According to r2SCAN+rVV10, NiMnTe3 (space group #8) has a theoretical bandgap energy of 0.00 eV.
According to r2SCAN+U, LaCo2AlO5 (space group #85) has a theoretical bandgap energy of 2.71 eV.